| Formula | Case | Functional | Remark | Initial-state O 1s binding-energy shift (relative to its element's mean in the defect-free film) [eV] | Initial-state O 1s binding-energy shift (relative to the same atom without the defect) [eV] |
|---|---|---|---|---|---|
| a-InGaZnO₄ (low density, 5.24 g/cc) | O atom (bonded to 2 In and 1 Ga; to 3 In and 1 Ga without the defect; 3.12 Å from the defect) at an O vacancy holding one H (charge +1; as H on metal; the missing O was bonded to 1 In, 2 Ga and 1 Zn; nearest metals Ga at 2.0 Å, Ga at 2.0 Å, Zn at 2.1 Å, In at 2.4 Å and Zn at 3.7 Å) | r2SCAN meta-GGA | not checked against measurements; a learned potential made the glass; the structure isn't a minimum in HSE06; without the cell's charged background, about 0.2 eV higher per unit of positive charge; with the core hole its sign may differ | 0.24 | 0.14 |